DFT results

Formula	Space group	Case	Theory	Remark	Principal ⁸⁹Y hyperfine value (smallest in size) [MHz]	Principal ⁸⁹Y hyperfine value (middle in size) [MHz]	Principal ⁸⁹Y hyperfine value (largest in size) [MHz]
cubic Y2O3	Ia-3	Cl on O's site, charge -1, spin 1, about C1 symmetry, nucleus: Y with 6 O at 2.23 to 2.36 Å, 5.45 Å from the atom with the most spin	HSE06	hardly checked against measurements for such a metal; the orbital term is left out, and may be large; the isotropic part lacks core polarization	-8.01	-8.45	-12.2